formula; symmetry; system; theory; site-projected magnetic moment of the outermost Gd atoms [Bohr magnetons]
monoclinic GdGeKS4; #4; (10-1)-oriented surface, Gd termination above S; r2SCAN+rVV10; 6.95